DFT results

According to PBEsol on r2SCAN geometries, the recoil ejection of Cl from the surface of Si(111):H (1 H per top Si) + 2.6 HCl/nm² (kick along the outward normal to the Cl atom, which has 1 Cl-Si bond to the surface and is outermost, 1.15 nm² cell at 0 K) (remark: the same calculation in r2SCAN missed its lab check on differences between elements' cohesive energies) has a neutral Cl removal energy at frozen geometry of 4.70 eV. At the r2SCAN+rVV10 on r2SCAN geometries level, the recoil ejection of SiF3 from the surface of Si0.5Ge0.5(100)-(2×1), with one H on each dimer atom, then modified (added HF: 3.3 per nm²) (kick along the outward normal to the group SiF3 as a whole, which has 1 Si-Ge bond to the surface and whose Si lies 1.40 Å below the highest atom, 1.22 nm² cell at 0 K) (remark: not checked against measurements) shows a frozen-fragment dissociation energy for loss of neutral SiF₃ of 3.21 eV. At the r2SCAN+rVV10 on r2SCAN geometries level, the recoil ejection of H from the surface of α-quartz SiO2(10-10) with 7.6 vicinal silanols per nm² (kick along the outward normal to the H atom, which has 1 H-O bond to the surface and is outermost, 1.31 nm² cell at 0 K) (remark: not checked against measurements) shows a neutral H removal energy at frozen geometry of 5.79 eV. According to RPBE on r2SCAN geometries, the recoil ejection of O from the surface of initially bare TiN(100), then modified (N replaced by 2 O: 1.4 per nm²) (kick along the outward normal to the O atom, which has 1 O-Ti bond to the surface and is outermost, 0.71 nm² cell at 0 K) (remark: not checked against measurements) has a neutral O removal energy at frozen geometry of 7.36 eV. According to RPBE on r2SCAN geometries, the recoil ejection of H from the surface of (101̄0) surface of β-Si₃N₄ bearing 4.5 NH₂ and 4.5 NH per nm² (kick along the outward normal to the H atom, which has 1 H-N bond to the surface and is outermost, 1.32 nm² cell at 0 K) (remark: not checked against measurements) has a neutral H removal energy at frozen geometry of 4.66 eV.